First-principles data

According to r²SCAN, GaScZr$_{5}$Te$_{2}$ (Amm2, no. 38) has an average distance between Zr and its 11 nearest neighbours of 3.162 Å.